Simulation summary

| crystal | symmetry | functional | density of states within about 0.2 eV of the Fermi energy [states/eV per atom] |
|---|---|---|---|
| Ti4Si3Ge | P2/m, No. 10 | PBEsol | 0.535 |